Crystal & Space group & Case & Method & Remark & Result \\
\hline
In2Cu & Fm-3m & neutral Cu-on-In antisite, 24-atom cell & PBEsol & - & average nearest-neighbor outward relaxation at the defect site -0.033 angstrom; maximum host-atom displacement 0.109 angstrom \\
Mg6HgSn & P4/mmm, no. 123 & neutral mercury on the tin site (Hg_{Sn}), 32 atoms per supercell & PBE & - & average nearest-neighbor outward relaxation at the defect site -0.028 angstrom; maximum host-atom displacement 0.041 angstrom \\
GaAl2BN4 & Aem2, no. 39 & neutral gallium vacancy (V_{Ga}), 32 atoms per supercell & PBE & - & average nearest-neighbor outward relaxation at the defect site 0.137 angstrom; maximum host-atom displacement 0.148 angstrom \\
Cs2PdCl4 & P4/mmm, no. 123 & neutral palladium vacancy (V_{Pd}), 28 atoms per supercell & PBEsol & - & average nearest-neighbor outward relaxation at the defect site 0.329 angstrom; maximum host-atom displacement 0.329 angstrom \\
S-MgCuAl2 & - & neutral copper vacancy (V_{Cu}), 32 atoms per supercell & r2SCAN & - & average nearest-neighbor outward relaxation at the defect site -0.024 angstrom; maximum host-atom displacement 0.108 angstrom \\
InGaN2 & R3m, no. 160 & neutral indium vacancy (V_{In}), 28 atoms per supercell & PBE & - & average nearest-neighbor outward relaxation at the defect site 0.078 angstrom; maximum host-atom displacement 0.217 angstrom \\
Y2O2Te & I4/mmm, no. 139 & neutral tellurium vacancy (V_{Te}), 25 atoms per supercell & r2SCAN & - & average nearest-neighbor outward relaxation at the defect site -0.038 angstrom; maximum host-atom displacement 0.261 angstrom \\
Co2Al & P-3m1 & neutral Al vacancy, 36-atom cell & PBEsol & doubtful: a label or description may not fit the structure that was computed & average nearest-neighbor outward relaxation at the defect site -0.041 angstrom \\
Zn2SSe & P-4m2, no. 115 & neutral zinc on the selenium site (Zn_{Se}), 32 atoms per supercell & PBE & - & average nearest-neighbor outward relaxation at the defect site -0.076 angstrom; maximum host-atom displacement 0.609 angstrom \\
GaAlP2 & Cm, no. 8 & neutral aluminum vacancy (V_{Al}) (site 3 of 3), 36 atoms per supercell & r2SCAN & - & average nearest-neighbor outward relaxation at the defect site -0.028 angstrom; maximum host-atom displacement 0.070 angstrom \\
spinel MgGa2O4 & - & neutral gallium on the magnesium site (Ga_{Mg}), 28 atoms per supercell & LDA & - & average nearest-neighbor outward relaxation at the defect site -0.036 angstrom; maximum host-atom displacement 0.036 angstrom \\
Li4GeO4 & Cmcm, no. 63 & neutral lithium vacancy (V_{Li}) (site 1 of 2), 36 atoms per supercell & PBEsol & - & average nearest-neighbor outward relaxation at the defect site 0.100 angstrom; maximum host-atom displacement 1.181 angstrom \\
Ga4AlAs5 & Imm2, no. 44 & neutral gallium on the arsenic site (Ga_{As}) (next to 4 Ga), 30 atoms per supercell & PBEsol & - & average nearest-neighbor outward relaxation at the defect site -0.021 angstrom; maximum host-atom displacement 0.076 angstrom \\
Zr2InC MAX phase & P6_3/mmc, no. 194 & neutral indium vacancy (V_{In}), 32 atoms per supercell & r2SCAN & - & average nearest-neighbor outward relaxation at the defect site 0.001 angstrom; maximum host-atom displacement 0.031 angstrom \\
Ta3Nb2C5 & C2/m, no. 12 & neutral carbon vacancy (V_{C}) (site 2 of 3), 30 atoms per supercell & PBEsol & - & average nearest-neighbor outward relaxation at the defect site 0.080 angstrom; maximum host-atom displacement 0.092 angstrom \\
BiSbTe3 & C2/m, no. 12 & neutral tellurium on the antimony site (Te_{Sb}), 30 atoms per supercell & PBE+D3(BJ) & - & average nearest-neighbor outward relaxation at the defect site 0.026 angstrom; maximum host-atom displacement 0.107 angstrom \\